antipolar orthorhombic (Pbca) Hf0.5Zr0.5O2 with Sc on 6.25% of the cation sites and W on 3.12% of the cation sites (stress-free, one quasi-random Zr15Hf14Sc2WO64 cell) was studied in r2SCAN+rVV10, where its effective coordination number of W equals 6.6, its mean bond length of W equals 1.983 Å, its effective coordination number of O equals 3.4 and its mean bond length of O equals 2.130 Å.